Computed values

[r2SCAN] Ba24FeO40Sn7 (C2) (remark: the magnetic order is undecided): largest atomic moment = 2.84 μB, magnetisation = 0.03 T, lead of parallel spins over the best other order = 0.0 meV per magnetic atom
[derived from HSE06, and from the study of self-trapping (r2SCAN, with the carrier's self-interaction removed), with any spin-orbit correction] Y2O2(O2) (C2/m): theoretical band gap, with any spin-orbit shift, less the depth of the self-trapped hole's level = 3.73 eV
[r2SCAN] NSc2 (P-3m1), (01-11) surface: surface energy = 1.35 J/m²
[r2SCAN] Al4La3 (Immm): volume = 28.2 Å³ per atom
[r2SCAN] Ba3Ge5 (Cmcm): volume = 29.2 Å³ per atom
[HSE06] Pb2SnO4 (P42/mbc): volume = 17.7 Å³ per atom
[r2SCAN] Y2AgTe (Cmcm): volume = 27.2 Å³ per atom
[r2SCAN+rVV10] As3In4P (P-43m), interstitial chlorine (Cl_i) (remark: may include the filling of a band): binding energy of one added Cl atom = -1.24 eV